## monoclinic Ga3Al2PAs4 (010) surface (Cm), 6.0 Å film
r²SCAN+D3(BJ)-ATM results
ionization energy: 5.47 eV

## trigonal BeZn2Se2Te (11-20) surface (P3m1), 8.0 Å film
PBEsol results
ionization energy: 5.60 eV

## tetragonal Na2MgSnSe4 (100) surface (I-4), 17.2 Å film
mTASK results
ionization energy: 6.12 eV

## Zr2CoS4 (Cm), (010) surface, 3.6 Å film
HSE06 results
ionization energy: 5.62 eV

## monoclinic Sr2Cu2HfSe5 (010) surface (C2/m), 4.0 Å film
r2SCAN results
ionization energy: 5.22 eV

## SrO, film, in (10-11) orientation,, about 15 Å thick, with S for the outermost O
r2SCAN results
ionization energy: 6.71 eV

## triclinic CrGe2F6 (P-1), isolated sheet, 1 layer
r²SCAN+rVV10 results
ionization energy: 4.05 eV

## orthorhombic NiTi2O5 (001) surface (Cmcm), 14.8 Å film
LDA+U results
ionization energy: 5.67 eV

## SrBiSe2F, Si(Bi) in a sheet, 1 in 4
r2SCAN results
remark: doubtful
ionization energy: 4.69 eV

## KAgSe (P4/nmm), (100) surface, 8.9 Å film
r2SCAN results
ionization energy: 3.57 eV

## K2CdSiTe4, film, in (100) orientation,, about 13 Å thick (on the ordered crystal's own axes), with S for the outermost Te
TASK results
ionization energy: 5.23 eV

## RhSbS3, isolated sheet
HSE06+SOC results
ionization energy: 5.62 eV

## CoC4N2H4Cl2, sheet
PBEsol results
remark: doubtful
ionization energy: 4.16 eV

## orthorhombic Ca2MnO4 (010) surface (Pbam), 13.9 Å film
HSE06 results
ionization energy: 5.49 eV

## GaBNP, isolated sheet
PBEsol+D3 results
ionization energy: 5.48 eV

## monoclinic Li3Ba2NbN4 (001) surface (C2/c), 19.1 Å film
r2SCAN results
ionization energy: 3.07 eV

## ScCuO2, film, in (11-20) orientation,, about 10 Å thick
optPBE-vdW results
ionization energy: 4.54 eV

## monoclinic CaAlSiN3 (100) surface (P21), 9.8 Å film
r2SCAN results
ionization energy: 3.84 eV

## orthorhombic BaHOBr (010) surface (Pnma), 6.5 Å film
HLE17 results
ionization energy: 7.14 eV

## orthorhombic MgPb2SSe2 (010) surface (Imm2), 8.8 Å film
HISS results
ionization energy: 4.68 eV

## RbNaS (P4/nmm), (100) surface, 9.3 Å film
PBEsol results
ionization energy: 3.49 eV

## trigonal Mn2CoO6 (P-31m), isolated sheet, 2 layers
HSE06+D3(BJ) results
ionization energy: 9.46 eV

## tetragonal Tl2HgSnTe4 (100) surface (I-42m), 4.2 Å film
WC results
ionization energy: 5.09 eV

## Cs2RuCl6 (Fm-3m), (110) surface, 3.6 Å film
r²SCAN+D3(BJ) results
ionization energy: 5.80 eV